Computed values

Crystal	Case	Theory	Remark	log10(k/s⁻¹) for barrier crossing from the adsorbed state at 25 °C	log10(k/s⁻¹) for barrier crossing from the adsorbed state at 250 °C	log10(k/s⁻¹) for barrier crossing from the adsorbed state at 600 °C
amorphous SiO2 with 4.1 OH per nm²	etch step (*O)3SiF + HCl(g) + NH3(g) → (*O)2SiClF + *OH + NH3(g) (HCl breaking the Si-O back bond, with NH3 as the proton's relay), at the Si that starts bonded to F at 1.58, O at 1.60, O at 1.61 and O at 1.63 Å, whose 1.63 Å bond breaks, 1.45 nm² cell	transition-state theory on HSE06-D3(BJ)//r2SCAN+rVV10	r2SCAN+rVV10 missed its lab check on barriers; a higher saddle may lie on the way; a proton is already shared or passed in the adsorbed state; one patch of a glass that a learned potential made; one site of one small amorphous model; the reference surface relaxed to a lower form; the saddle covers only a later part of the step; the surface is metastable, as it has a lower form	-11.6	-1.2	4.4